First-principles data

According to r2SCAN, Ca₂Zn₂Ga (No. 12) has a width of the photon-energy range with hyperbolic dispersion of 0.00 eV and a mean interband ε″ (800–2500 nm) of 34.
According to r2SCAN, YMg₂Pd₃ (No. 123) has an Y 4d orbital occupancy per atom of 2.1, a DOS-weighted average of E − EF over occupied Y 4d states of -2.58 eV, a Pd 4d orbital occupancy per atom of 9.5 and a DOS-weighted average of E − EF over occupied Pd 4d states of -3.27 eV.
At the r2SCAN+rVV10 level, La₅Se₇ (No. 12) shows a volume-normalized absorption cross section of a small nanosphere in water (400–700 nm) of 2.1 μm²/μm³ and a volume-normalized absorption cross section of a small nanosphere in water (700–1350 nm) of 3.5 μm²/μm³.
According to r2SCAN+rVV10, Cs₆Au₂Br₃Cl (No. 12) has a b-axis hole mass mh,b of 3.0 m0 and a hole eff. mass (2° from c) of 14 m0.
At the r2SCAN shifted to the HSE06 gap level, K2CoAgH6 (P-3m1) shows an index of refraction at 589 nm for light polarized perpendicular to the c-axis of 1.81 and an index of refraction for c-polarized light (589 nm) of 2.20.
At the r2SCAN level, YbPtP (P-6m2) shows a net magnetization of 0.0 μ_B/atom.
According to r2SCAN, Ba₄Pd₂Pt (No. 122) has an average Bader charge of Ba of 1.13 e, an average Bader charge of Pd of -1.45 e and an average Bader charge of Pt of -1.64 e.
At the r2SCAN level, CaNi₄Zn (No. 187) shows an ωp of 3.34 eV, an RMS Fermi velocity of 2.37 ×10⁵ m/s, a bulk resistivity × electron mean free path of 14.0 ×10⁻¹⁶ Ω m², a minimum plasma frequency of 3.04 eV, a largest principal value of ωp of 3.88 eV and a resistivity–mean free path product along the best axis of 10.5 ×10⁻¹⁶ Ω m².
According to r2SCAN, Ba₂Zn₂In (No. 12) has an imaginary dielectric function ε2 (interband only) at 3 eV of 10 and an imaginary dielectric function ε2 (interband only) at 5 eV of 3.6.
According to r2SCAN, Sr₃Zn₂In₄ (No. 12) has a C46 of -5.2 GPa.
At the r2SCAN level, HfPd₆Bi (No. 123) shows an average Bader volume per Hf atom of 12.3 Å³, an average Bader volume per Pd atom of 16.8 Å³ and an average Bader volume per Bi atom of 19.2 Å³.
At the r2SCAN level, TbCo₂Si₂ (No. 139) (remark: metallic, and in good metals electrons carry most of the heat) shows a Wiedemann–Franz electronic thermal conductivity at 300 K of 56 W/(m K), a Pugh's ratio B/G of 1.46, a longitudinal sound velocity of 6.30 km s⁻¹, a sound velocity vT (shear mode) of 3.77 km s⁻¹, a mean acoustic wave velocity of 4.17 km s⁻¹, a characteristic Debye temperature Θ of 510 K and a theoretical minimum κL of 1.3 W/(m K).